DFT results

formula & space group & case & functional & average distance between Mg and its 4 nearest neighbours [angstrom] \\
\hline
ordered Mg0.5Zn0.5SiS3 & P1 & (1,1) superlattice & PBEsol & 2.464 \\